Calculated properties

| crystal | space group | case | theory | remark | result |
|---|---|---|---|---|---|
| monoclinic hafnium oxide | - | Mg_{Hf}–H_{i} center | PBE0 | the host may rearrange around Mg_Hf–H_i(+1) | (+1/−1) CTL above the VBM 1.40 eV |
| trigonal Ca3SeS2 | P-3m1, trigonal | Ca_{i} | HSE06 | further charges may be stable | (+2/+1) CTL above the VBM 2.92 eV; (+2/+1) CTL below the CBM 0.19 eV; (+1/0) CTL above the VBM 3.06 eV; (+1/0) CTL below the CBM 0.05 eV |
| Cu2ZnSiTe2S2 | C2 | Li on Zn's site | HSE06 | - | (0/−1) CTL above the VBM 0.08 eV; (0/−1) CTL below the CBM 1.70 eV |
| monoclinic C9H5CrNO4 | P2_1/c, monoclinic | V_{H}, Wyckoff position 4e at (0.47, 0.16, 0.99) | r²SCAN+rVV10 with HSE06 band edges | - | (+1/0) CTL above the VBM 0.68 eV; (+1/0) CTL below the CBM 2.01 eV; (0/−1) CTL above the VBM 2.63 eV; (0/−1) CTL below the CBM 0.06 eV |
| trigonal ScAlTeO6 | P-31c, trigonal | Zr_{Sc} | HSE06 | - | (+1/−1) CTL above the VBM 4.17 eV; (+1/−1) CTL below the CBM 1.12 eV |
| rhombohedral HgInAsSe | R3m, rhombohedral | O_{As} | HSE06 | - | (+1/0) CTL above the VBM 0.20 eV; (+1/0) CTL below the CBM 0.00 eV |
| orthorhombic Cu2ZnGeSe2S2 | Pmn2_1, orthorhombic | V_{Zn} | r²SCAN with HSE06 band edges | - | (0/−1) CTL above the VBM 0.06 eV; (0/−1) CTL below the CBM 1.40 eV; (−1/−2) CTL above the VBM 0.23 eV; (−1/−2) CTL below the CBM 1.22 eV |
| chalcopyrite magnesium germanium phosphide | - | V_{P} | r²SCAN with HSE06 band edges | further charges may be stable | (+3/+1) CTL above the VBM 0.04 eV; (+3/+1) CTL below the CBM 2.06 eV; (+1/0) CTL above the VBM 0.73 eV; (+1/0) CTL below the CBM 1.38 eV; (0/−1) CTL above the VBM 1.09 eV; (0/−1) CTL below the CBM 1.02 eV |